MoCu3 (Fm-3m) by LDA -> density of states within about 0.2 eV of the Fermi energy 0.776 states/eV per atom, average Fermi velocity 2.558 10⁵ m/s
NbCo4Pt (F-43m), under biaxial strain of +3% in the (001) plane by HSE06 -> net spin moment 1.2 Bohr magnetons per atom
MnCoB2 (Pmc21), at 4 GPa by LDA (remark: doubtful) -> volume per atom 7 Å3/atom
C11H7AuIN (P-1), under 2 GPa by mBEEF -> calculated minimum direct band gap 2.710 eV
Pd3P2O8 (P-1) by r²SCAN -> calculated density 4.760 g/cm^3, mean NN distance 1.643 angstrom, lattice parameter along the a axis 5.118 angstrom, length of lattice vector b 6.184 angstrom, lattice parameter c 6.222 angstrom, average distance from the Pd site to its 4 nearest neighbors 2.018 angstrom
SrCaZr3O8 (Cm) by MACE-MPA-0 (machine-learned potential) -> Voigt–Reuss–Hill shear modulus 40.07 GPa, Hill Young's modulus EH 106.5 GPa, Hill-averaged Poisson ratio 0.329, polycrystalline P-wave velocity 5.973 km s⁻¹, transverse wave speed cT in a polycrystalline solid 3.018 km s⁻¹, Debye characteristic temperature from elastic data 405.1 K
AgAlS2 (Pna21), +3% axial strain along [001] at fixed cross-section by PET-OMAD-S+D3(BJ) (machine-learned potential) -> energy difference ΔE with respect to the unstrained lattice 6.771 meV/atom, uniaxial tensile stress (negative in compression) 3.653 GPa
Ti3Co13 (P-6m2), under 16 GPa by PBEsol -> volume per atom 10 Å3/atom
VNb2WSe8 (Pmm2) by r2SCAN+D3(BJ) -> calculated density 6.798 g/cm^3, mean NN distance 2.538 angstrom, lattice parameter along the a axis 3.397 angstrom, length of lattice vector b 12.88 angstrom, lattice parameter c 5.875 angstrom, average distance from the V site to its 6 nearest neighbors 2.524 angstrom
C10H10O4Se2 (P-1), on the lattice of C10H10O4S2 by HSE06+D3 -> calculated VBM–CBM gap 3.7 eV
SrMoS4 (I41/amd), under biaxial strain of +4.5% in the (001) plane by GLLB-SC -> mh* (harmonic average over directions) 2.320 mₑ
Ga3AlSe2S2 (P3m1), -1.2% uniaxial strain along [1-100] by rev-vdW-DF2 -> me* 0.49 mₑ